Computed values

EuSb2O4Cl in P4/mmm was studied in r²SCAN, where its average electron effective mass equals 8.30 m_0.
Within r2SCAN+rVV10, C10H12MoO2S4 in P-1 is found to have an average electron effective mass of 5.30 m_0.
Within r²SCAN, Rb2UPuO6 in Fm-3m is found to have an average electron effective mass of 11.00 m_0.
Within r²SCAN, ScTl3F6 in Fm-3m, cubic is found to have an average electron effective mass of 0.62 m_0.
Within r2SCAN+rVV10, C11H13N5O4S in P-1, triclinic is found to have an average electron effective mass of 13.00 m_0.
Within r2SCAN+rVV10, C32H16GeI2N8 in P-1, triclinic is found to have an average electron effective mass of 4.20 m_0.
Within r2SCAN+rVV10, Rb4OICl in Cmcm, orthorhombic is found to have an average electron effective mass of 0.42 m_0.
Within r2SCAN+rVV10, InRb3I4 in Cmmm, orthorhombic is found to have an average electron effective mass of 0.60 m_0.